Calculated properties

| Formula | Space group | Case | Theory | Result |
|---|---|---|---|---|
| Ba3CaNi | R-3m | - | HISS | density of states within about 0.4 eV of the Fermi energy 0.698 states/eV per atom |
| Ga₇InP₇As | Cm | neutral native As interstitial, 32-atom supercell, referenced to the pure elements | PBEsol | defect formation enthalpy ΔH_f 3.70 eV |